First-principles data

Q: What does DFT-PBEsol give for CdGa4P4Se (R3m, #160) (-0.5% uniaxial strain along [0001]) (remark: doubtful)?
A: The average high-frequency dielectric constant is 10.37 and the n_avg (long-wavelength limit, mean over directions) is 3.220.

Task: estimate the BLYP result for Ni3Ge (I4/mmm, #139).
Answer: N(E) within ~0.2 eV of EF 0.613 states/eV per atom and mean carrier speed at the Fermi energy 3.964 10⁵ m/s

Q: What does DFT-PBEsol give for SrMg2CuGa (I4mm, #107)?
A: The bulk modulus K is 45 GPa.

Q: What does DFT-PBEsol give for Ag2HfCl2Br4 (C2/m) (remark: without LO-TO splitting)?
A: The top zone-centre optical mode is 290 1/cm.

Q: What does PET-OMat-S (machine-learned potential) give for NiGa2Se4 (P-42m)?
A: The ΔEf is -0.41 eV atom⁻¹.

Q: What does rev-vdW-DF2 give for Hf2SnPbO8 (C2, #5)?
A: The volume is 11.7 A^3/atom.

Q: What does DFT-HSE06 give for NbWAl (Cmcm, #63)?
A: The ΔEf is -0.15 eV atom⁻¹.

Q: What does DFT-PBEsol give for stannite Cu2ZnGeTe4 (+1.5% uniaxial strain along [100], other dimensions held) (remark: without LO-TO splitting)?
A: The top zone-centre optical mode is 216 1/cm.